First-principles data

Compound; Symmetry; Method; Remark; Result
cesium diuranate (Cs2U2O7); C2/m, #12; r²SCAN; -; "average Bader charge of Cs 0.90 e; average Bader charge of U 2.99 e; average Bader charge of O -1.11 e"
Ra2FeTaO6; Fm-3m; r²SCAN+U; -; "Ta NQR frequency ν_NQR (highest line) 1.23 MHz; EFG V_zz (O) 4.15 ×10²¹ V/m²; asymmetry parameter η of the O EFG tensor 0.00; O quadrupolar coupling constant C_Q (absolute value) 2.57 MHz; O NQR frequency ν_NQR (highest line) 0.771 MHz"
Pu2O2(CN2); P-3m1; r²SCAN; -; "Pu 6d orbital occupancy per atom 1.2; plutonium 6d band centre (filled states only, valence band top at zero) -5.35 eV; Pu 5f orbital occupancy per atom 5.2; plutonium 5f band centre (filled states only, valence band top at zero) -0.69 eV; C 2p orbital occupancy per atom 1.9; carbon 2p band centre (filled states only, valence band top at zero) -7.12 eV"
V3PtC; Imma; r²SCAN; -; unsigned on-site spin magnetic moment (V, w/ SOC) 0.65 μ_B
potassium calcium zirconium oxide K2CaZr3O8; R3m, #160; r²SCAN; -; "hole effective mass in the ab plane 3.4 m0; hole mass parallel to the c-axis 15 m0"
erbium nickel silicide Er3NiSi3; C2/m, #12; r²SCAN; -; "average Bader charge of Er 1.46 e; average Bader charge of Ni -0.72 e; average Bader charge of Si -1.22 e"
Sr2TiO(PO4)2; Cc; r²SCAN shifted to the HSE06 gap; -; "long-wavelength refractive index 1.82; clamped-ion dielectric permittivity ε(∞) 3.31; optical constant n at 589 nm 1.85; long-wavelength birefringence 0.094; optical birefringence at 589 nm 0.106; Abbe number 34"
tin bismuth selenide SnBi2Se; P21/m, #11; r²SCAN+rVV10; -; "imaginary part of the interband dielectric function at 3 eV 16; imaginary part of the interband dielectric function at 5 eV 6.1"
Sr-Ca-Sn compound SrCaSn; P4/nmm, #129; r²SCAN; -; valence-band separation E_v1 − E_v2 0.00 eV
potassium cerium indium chloride K2CeInCl8; P2/m, #10; HSE06; -; computed min. direct gap 3.75 eV
Sc-Ir-Al compound Sc4IrAl12; Im-3m, #229; r²SCAN; -; "lightness (L*) 81; a* value -3; CIE 1976 b* coordinate 2; C* value in CIELAB color space 4"
rubidium lanthanum plutonium selenide Rb2LaPuSe4; P2/m, #10; r²SCAN+rVV10; -; "average Bader charge of Rb 0.79 e; average Bader charge of La 1.85 e; average Bader charge of Pu 1.76 e; average Bader charge of Se -1.30 e"
Sc-Cu-Al compound ScCu5Al7; Imm2, #44; r²SCAN; metallic, and in good metals electrons carry most of the heat; "bulk-to-shear modulus ratio 1.52; longitudinal acoustic velocity 6.83 km s⁻¹; transverse wave speed c_T 4.05 km s⁻¹; mean sound velocity v_m 4.48 km s⁻¹; Debye temperature θ_D 551 K; minimum lattice thermal conductivity 1.4 W/m·K"
V-Cr-Rh compound V2CrRh; P4/mmm, #123; r²SCAN; -; "average Bader charge of V 0.77 e; average Bader charge of Cr -0.32 e; average Bader charge of Rh -1.22 e"
PtAl6Si2; P-62m; r²SCAN; -; "volume-normalized absorption cross section of a small nanosphere in water (400–700 nm) 6.6 μm²/μm³; volume-normalized absorption cross section of a small nanosphere in water (700–1350 nm) 3.3 μm²/μm³"
potassium strontium neptunium bromide KSrNpBr6; P-31c, #163; r²SCAN+rVV10; -; "ΔE_hull 65 meV atom⁻¹; energy of cohesion 3.92 eV/atom; D_calc 4.09 g/cm^3; formation energy with SOC -2.037 eV/atom"
La-Ag-Au-In compound La2AgAu3In4; P-4m2, #115; r²SCAN; -; "avg. Bader vol. (La) 24.6 Å³; avg. Bader vol. (Ag) 22.5 Å³; avg. Bader vol. (Au) 27.9 Å³; avg. Bader vol. (In) 21.6 Å³"
C17H19ClN2S; Pc, #7; r²SCAN+rVV10; -; "EFG V_zz (S) -22.5 ×10²¹ V/m²; asymmetry parameter η of the S EFG tensor 0.83; S quadrupolar coupling constant C_Q (absolute value) 37.8 MHz; S NQR frequency ν_NQR (highest line) 20.9 MHz; EFG V_zz (Cl) -2.98 ×10²¹ V/m²; asymmetry parameter η of the Cl EFG tensor 0.80"
V2O3(SO4)2; P21/c; HSE06; -; computed bandgap energy 3.82 eV
manganese iron germanide Mn5FeGe3; P63/mcm, #193; r²SCAN; -; "average Bader charge of Mn 0.45 e; average Bader charge of Fe 0.05 e; average Bader charge of Ge -0.76 e"
Mg2PtIn8; P4/mmm; r²SCAN; -; "first-neighbor distance r(Pt–In) 2.79 angstrom; minimum In–In interatomic distance 3.17 angstrom; first-neighbor distance r(Mg–In) 3.21 angstrom"
Sc2HfAs2; P4/mbm; r²SCAN; -; average interband contribution to Im(ε) in the 800–2500 nm range 22
C2H8Mn2N2Se2; Pbca, #61; r²SCAN+rVV10; -; "C 2p orbital occupancy per atom 2.9; carbon 2p band centre (filled states only, valence band top at zero) -6.65 eV; Se 4p orbital occupancy per atom 5.1; selenium 4p band centre (filled states only, valence band top at zero) -2.10 eV"
Mg-In-Ga compound Mg6In2Ga; C2/m, #12; r²SCAN; -; "first-neighbor distance r(Mg–Ga) 2.99 angstrom; first-neighbor distance r(Mg–In) 3.04 angstrom"
Li4Y3BiS8; R-3m; r²SCAN shifted to the HSE06 gap+SOC; -; "direct optical absorption onset E_onset at 1 μm⁻¹ 3.10 eV; computed blueshift of the absorption onset from the bandgap 0.51 eV; direct optical absorption onset E_onset at 10 μm⁻¹ 3.25 eV; direct absorption coefficient at 589 nm 0.00 per μm; ideal solar cell efficiency for a 0.5 μm thick absorber with direct absorption only 2.9 %"
francium potassium thallium bromide Fr2KTlBr6; Fm-3m, #225; r²SCAN+rVV10; -; volume 38.9 Å³/atom
NaLi2GdBi2; P-3m1; r²SCAN; -; "Gd 5d orbital occupancy per atom 1.9; Gd 4f orbital occupancy per atom 7.1; gadolinium 4f band centre (filled states only, valence band top at zero) -6.31 eV; Bi 6s orbital occupancy per atom 1.7; bismuth 6s band centre (filled states only, valence band top at zero) -10.83 eV; Bi 6p orbital occupancy per atom 4.4"
CrGd2SbO7; Imma, #74; r²SCAN+U; -; Cr local moment 2.49 μ_B
Ba2Zn15In2; R-3m; r²SCAN; -; "imaginary part of the interband dielectric function at 0.5 eV 94; imaginary part of the interband dielectric function at 0.75 eV 81; imaginary part of the interband dielectric function at 1 eV 70; imaginary part of the interband dielectric function at 1.25 eV 60; imaginary part of the interband dielectric function at 1.5 eV 56; imaginary part of the interband dielectric function at 2 eV 38"
La4Ni5Cu2; P2/m; r²SCAN; -; "stiffness matrix element C44 22.8 GPa; stiffness matrix element C55 29.3 GPa; stiffness matrix element C66 13.6 GPa; stiffness matrix element C15 -10.8 GPa; stiffness matrix element C25 0.4 GPa; stiffness matrix element C35 -2.9 GPa"
lithium superoxide (LiO2); Pbca, #61; r²SCAN; -; valence-band separation E_v1 − E_v2 0.24 eV
ScIrGa4; Cmcm; r²SCAN; -; "plasma energy 4.74 eV; root-mean-square Fermi velocity 6.96 ×10⁵ m/s; interconnect figure of merit ρλ 15.8 ×10⁻¹⁶ Ω m²; ħω_p,min 3.51 eV; ω_p,max 5.85 eV; product of resistivity and electron mean free path along the most favourable axis 10.4 ×10⁻¹⁶ Ω m²"